{"formula": "Sc2Sb2Se3Te3", "case": "point defect Pb(Sb) (3-fold site) in a sheet, 12.5% Pb", "xc": "v2-sregTM", "theoretical largest gap near EF [eV]": 0.763, "theoretical electronic gap between occupied and empty levels [eV]": 0.000}
{"formula": "PbC4O4", "sg": "I41/amd", "case": "neutral C vacancy (3-fold site), 36-atom cell", "xc": "LDA", "theoretical largest gap near EF [eV]": 1.028, "theoretical electronic gap between occupied and empty levels [eV]": 1.028}
{"formula": "double perovskite Sr2AlTaO6", "case": "point defect Ir(Al), 1 in 4", "xc": "HSE06", "theoretical largest gap near EF [eV]": 3.948, "theoretical electronic gap between occupied and empty levels [eV]": 3.948}
{"formula": "monoclinic Pb5SSe2Te2", "sg": "Cm", "xc": "r2SCAN", "remark": "doubtful: the k-mesh, or the interpolation on it, may be too coarse", "theoretical largest gap near EF [eV]": 1.075, "theoretical electronic gap between occupied and empty levels [eV]": 1.075}